Computed values

Formula & Case & Functional & Remark & Binding energy offset of the cobalt 2p3/2 photoemission peak from the substrate's own peak [eV] & Initial-state contribution to the Co 2p3/2 core-level shift relative to the substrate peak [eV] & Co 2p3/2 final-state shift vs. the substrate line [eV] \\
\hline
bare CoSi2(111), ending in a Si-Co-Si trilayer & surface Co atom (bonded to 7 Si, and to In of the adsorbate; 0.5 Å below the adsorbate-free surface's top heavy atom) beside intact adsorbed InCl3, coverage 0.91 per nm² & r2SCAN ΔSCF on r2SCAN+rVV10 geometries & its lab check passed, but had no case like this; at best metastable, as a reacted form is lower & 0.00 & 0.09 & -0.09 \\
Co(0001) (clean surface) & surface Co atom (bonded to 9 Co, and to O and C of the adsorbate; level with the adsorbate-free surface's top heavy atom; one of 2 alike) beside reacted Mo(CO)6 (split into C5MoO5 (on Co) and CO (on Co)), adsorbed at a surface density of 1.19 × 10¹⁴ per cm² & r2SCAN ΔSCF on r2SCAN+rVV10 geometries & its lab check passed, but had no case like this; other products may be lower; about the mean of a spin-split line & -0.12 & -0.14 & 0.02 \\